{"compound": "tetragonal ordered Hf₁.₅Ti₀.₅CN", "space_group": "No. 123", "system": "neutral nitrogen-on-carbon antisite (next to 6 Hf), 32-atom cell", "method": "WC", "electronic density of states near the Fermi level (within about 0.4 eV) [states/eV per atom]": 0.303}
{"compound": "monoclinic ordered CdS₀.₂Se₀.₈", "space_group": "No. 12", "method": "HSE06", "theoretical energy gap [eV]": 0.42}
{"compound": "SrS (strontium sulfide)", "system": "film with its surfaces parallel to the (001) planes, about 15 Å thick, with Pb for the outermost Sr", "method": "BLYP", "ionization potential (IP) [eV]": 4.36}
{"compound": "orthorhombic KCNS", "space_group": "No. 57", "system": "(010) facet, 6.6 Å film", "method": "HSE06@PBE", "theoretical energy gap [eV]": 5.50}